First-principles data

## a single Mo adatom on W(110) under 3% of biaxial compression
PBEsol results
remark: the same calculation in r2SCAN+rVV10 missed its lab check on metal adatoms
adatom adsorption energy, E_ads = E(slab+atom) − E(slab) − E(atom): -6.083 eV

## a single Pt adatom on Ir(111)
r²SCAN+rVV10 results
remark: this method missed its lab check on metal adatoms
adatom adsorption energy, E_ads = E(slab+atom) − E(slab) − E(atom): -5.170 eV

## a single Ru adatom on Ru(0001) under 1.5% of biaxial tension
r²SCAN+rVV10 results
remark: this method missed its lab check on metal adatoms
adatom adsorption energy, E_ads = E(slab+atom) − E(slab) − E(atom): -5.417 eV

## lone Cu adatom on 1.5% biaxially compressed Ta(110)
PBEsol results
remark: the same calculation in r2SCAN+rVV10 missed its lab check on metal adatoms
adatom adsorption energy, E_ads = E(slab+atom) − E(slab) − E(atom): -4.004 eV

## isolated W_ad on Cu(100) (biaxial tension, ε = 1.5%)
RPBE results
remark: the same calculation in r2SCAN+rVV10 missed its lab check on metal adatoms; functionals disagree on its spin
adatom adsorption energy, E_ads = E(slab+atom) − E(slab) − E(atom): -3.015 eV

## lone Ru adatom on 3% biaxially compressed Mo(110)
r²SCAN+rVV10 results
remark: this method missed its lab check on metal adatoms
adatom adsorption energy, E_ads = E(slab+atom) − E(slab) − E(atom): -6.168 eV